## NbVW (space group P3m1, No. 156)
MACE-MPA-0 (machine-learned potential) results
E_f: 0.0 eV/atom

## CaCu3B2 (space group P6/mmm, No. 191)
LDA results
E_f: 0.1 eV/atom

## Ga5N3As2 (space group R3m, No. 160)
r2SCAN+SOC results
remark: doubtful: it includes the strain energy of another functional's geometry
E_f: -0.2 eV/atom

## Cs2SrMnI6 (space group Fm-3m, No. 225)
MACE-MPA-0 (machine-learned potential) results
E_f: -1.4 eV/atom